DFT results

r2SCAN run on amorphous Ga-Zn oxide (Ga:Zn = 5:1), Ga atom (with a share of the trapped electrons; neighbours O at 1.91, 1.91 and 1.92 Å; nearest metal Zn at 2.48 Å; 1.78 Å from the defect) at an O vacancy holding one H (charge -1; as H on metal; the missing O was bonded to 2 Ga and 2 Zn; nearest metals Zn at 1.6 Å, Ga at 1.8 Å, Ga at 2.1 Å, Zn at 2.2 Å and Ga at 3.2 Å) (remark: such values missed their lab check; a learned potential made the glass; metals trap two of the electrons) finished: ⁷¹Ga quadrupole coupling C_Q (eQV_zz/h) = -24.0 MHz, quadrupole asymmetry parameter η = 0.83
r2SCAN run on amorphous Ga-Zn oxide (Ga:Zn = 1:5), Ga atom (bonded to 5 O at 1.89 to 2.11 Å), defect-free, quenched sample 6 (remark: such values missed their lab check; a learned potential made the glass; the sign means little, as η is near 1) finished: ⁷¹Ga quadrupole coupling C_Q (eQV_zz/h) = -23.3 MHz, quadrupole asymmetry parameter η = 0.90